Computed values

## Hf(OMe)4 adsorbed on amorphous SiO2 with 4.1 F per nm², coverage 0.69 per nm², reacted: split into HfC3H9O3 (on O) and CH3O (on Si), 1 Hf-O bond opened
r2SCAN+rVV10 results
remark: not checked against measurements; one small patch, and a learned potential made the glass; counts from the monomer, though the vapour can be largely dimers; the surface is metastable, as it has a lower form; other products may be lower
reactive adsorption energy from the gas (negative if exothermic): -1.58 eV

## Si2H6 on the 2×1 reconstructed Si(100) surface terminated by one Cl per dimer atom, coverage 0.85 per nm², reacted: split into SiH3Cl (with Cl from the surface, unbound) and SiH3 (on Si), 1 Si-Si bond opened
RPBE-D3//r2SCAN+rVV10 results
remark: not checked against measurements; other products may be lower
reactive adsorption energy from the gas (negative if exothermic): -0.42 eV

## HfBr4 bound to hydroxylated monoclinic HfO2(-111), areal OH densities: terminal 2.3/nm², bridging 2.3/nm², coverage 0.76 per nm², reacted: split into HfBr3 (on Hf and O) and Br (on Hf), 1 Br-Hf bond opened
RPBE-D3//r2SCAN+rVV10 results
remark: not checked against measurements; other products may be lower
reactive adsorption energy from the gas (negative if exothermic): -2.42 eV